Calculated properties

r2SCAN+U gives Sc2Ti3IrO12 (space group P2/c, monoclinic) a volume of 10.9 Å³ per atom.
r²SCAN predicts that Co2Ni (space group Immm, orthorhombic) has a net moment of 1.45 μB per atom.
r²SCAN predicts that SrTcO3 (space group Pnma) has a largest atomic moment of 1.49 μB, a magnetisation of 0.00 T and a lead of parallel spins over the best other order of -349 meV per magnetic atom. Experimentally, it has an ordered moment of 2.13 μB (orthorhombic perovskite, for Tc, 4 K).
r2SCAN+rVV10 gives CoAl2Se4 (space group P21/m) a volume of 22.6 Å³ per atom.
r²SCAN predicts that trigermanium tetranitride (space group P2_1/m, monoclinic) has a net moment of 0.00 μB per atom.
r²SCAN predicts that Mn4Os2Zn2C (space group P4/mmm, tetragonal) has a volume of 12.8 Å³ per atom.
r²SCAN predicts that La2Sc3Ni5 (space group Cmcm) has a density of 6.27 g/cm³, an energy above competing phases of 60 meV/atom, a cohesive energy of 4.66 eV/atom and a states at Fermi level of 0.80 per eV per atom.
r²SCAN gives bismuth orthophosphate (space group Cmcm, orthorhombic) a shear modulus of 34 GPa and a Young's modulus of 86 GPa.